| Crystal | Symmetry | System | Functional | Remark | Result |
|---|---|---|---|---|---|
| a-In–Ga–Zn–O with cation ratio In:Ga:Zn = 4:1:1 | - | O atom (bonded to 3 In and 1 Ga at 1.88 to 2.47 Å), defect-free, quenched sample 5 | r2SCAN meta-GGA | such values missed their lab check; a learned potential made the glass | ¹⁷O C_Q 2.52 MHz; asymmetry parameter of the nuclear quadrupole interaction 0.42 |
| glassy Ta2O5 | - | reaction Ta-O + CH3OH → Ta-OCH3 + H-O of one molecule with one Ta-O bond, lowest found in a search over such bonds | r2SCAN on r2SCAN+rVV10 geometries | barely checked against measurements; a learned potential made the glass; probably about 0.2 eV too low, to judge by coupled cluster on molecules; the search is unsure in glasses with a metal; the attacked bond doesn't fully break | E_TS (vs. free gas + empty glass) 0.54 eV |
| one nitrogen atom introduced into the amorphous Ir45Ta55 structure | - | mean over cells, most stable site half filled in equilibrium with ideal N2 gas | PBEsol on rescaled r2SCAN geometries | not checked against measurements; a learned potential made the glass | base-10 logarithm of the gas pressure in bar at 25 °C -85.8; base-10 logarithm of the gas pressure in bar at 100 °C -66.7; base-10 logarithm of the gas pressure in bar at 400 °C -33.0 |
| ScAl | Pm-3m, No. 221 | Ti dopant on an Al site (Ti_Al) | PBEsol on r2SCAN geometries | not checked against measurements | defect formation energy of dissolved Ti, chemical potentials fixed by bulk Ti and bulk Al 0.62 eV |
| Si0.5Ge0.5(100)-2×1 with one H saturating the dangling bond of each dimer atom | - | etch step H(g) → H (on the site's neighbour Si), with none of the surface's bonds parted (the first reaction of H• near the Ge-Si back bond of (*Ge)(*Si)GeH2; once the site has reacted with 1 H2), near the site: one Si that starts bonded to Si at 2.35, Si at 2.37, Si at 2.38 and Ge at 2.39 Å, 1.22 nm² cell | r2SCAN+rVV10 | not checked against measurements; one random arrangement of the alloy | ΔE (separated reactants → product) -0.76 eV |
| amorphous indium-gallium oxide (1:1 In:Ga) | - | Ga atom (bonded to 5 O; 3.02 Å from the defect) at an O vacancy (charge +2; the missing O was bonded to 2 In and 1 Ga; nearest metals In at 2.1 Å, In at 2.7 Å, Ga at 3.0 Å, Ga at 3.0 Å and Ga at 3.2 Å) | r2SCAN meta-GGA | such values missed their lab check; a learned potential made the glass; includes a lasting rearrangement of the glass | ⁷¹Ga C_Q 16.9 MHz; asymmetry parameter of the nuclear quadrupole interaction 0.32 |
| c-boron nitride | - | Fe dopant on a B site (Fe_B), charge 0, spin 5/2, about Td symmetry | r2SCAN on HSE06 geometries | - | combined contribution of all boron atoms to the net spin magnetisation 0.17 electrons; combined contribution of all iron atoms to the net spin magnetisation 3.79 electrons; combined contribution of all nitrogen atoms to the net spin magnetisation 1.03 electrons |
| first saddle point along the reaction coordinate for Al–N cleavage by HF2⁻ in water (AlN modeled as an AlCl2(H2O)-NHAl(OH)2(H2O) cluster) | - | 3 further explicit waters, etchant at 1 mol/L, a path on which the metal first binds the new group; at this point: Al-F forms | B3LYP-D4/C-PCM | - | Al–N_LG distance (LG: leaving group) 1.884 Å; imaginary-mode frequency ν_i (magnitude) 130 cm⁻¹; bond-forming Al–F distance 2.606 Å; angle between the forming bond and the leaving-group bond 77 degrees |
| gas-phase ligand exchange Ti(N(CH3)2)2Cl2 + Si2H6 → TiH(N(CH3)2)Cl2 + CH3N(CH3)SiH2SiH3 | - | - | transition-state theory with Eckart tunneling on PBE0-D3(BJ)//ωB97X-D3(BJ) | not checked against measurements | log10 of the bimolecular rate constant in cm³/(molecule·s) at 100 °C (high-pressure limit) -22.5; log10 of the bimolecular rate constant in cm³/(molecule·s) at 200 °C (high-pressure limit) -21.1; log10 of the bimolecular rate constant in cm³/(molecule·s) at 300 °C (high-pressure limit) -20.2; log10 of the bimolecular rate constant in cm³/(molecule·s) at 400 °C (high-pressure limit) -19.5 |
| bare RuAl(110) surface | - | surface Al atom (bonded to 6 Ru and 3 Al, and to Ru of the adsorbate; 0.1 Å below the adsorbate-free surface's top heavy atom; one of 2 alike) beside intact adsorbed (2,4-dimethylpentadienyl)(ethylcyclopentadienyl)ruthenium, coverage 1.00 per nm² | RPBE ΔSCF on r2SCAN+rVV10 geometries | its lab check passed, but had no case like this; partly dissociated, with a bond stretched by over 18% | Al 2p3/2 chemical shift referenced to the substrate's own Al 2p3/2 line 0.12 eV |
| HfZrO4 (HZO) | Pc, No. 7 | Ag dopant on a Hf site (Ag_Hf), polar orthorhombic phase, Hf and Zr in alternate (001) planes, charge +1, spin 1, about C1 symmetry, nucleus: Hf with 7 O at 2.03 to 2.24 Å, 2.24 Å from the atom with the most spin | HSE06 hybrid DFT | a lower, rearranged state exists | Voronoi spin population of the atom -0.008 electrons; p-orbital spin population in the atom's PAW sphere -0.001 electrons; integrated d spin density inside the atomic PAW sphere -0.007 electrons |
| wurtzite BeO | P63mc | Sb on Be's site, charge +3, no free-carrier scattering, 1e20 defects/cm³, averaged over directions | r2SCAN + T-matrix and Boltzmann transport | this method missed its lab check on dopants that give free carriers; its structure depends on the supercell's size | κ_L (300 K, defect mass perturbation only) 183 W/m·K |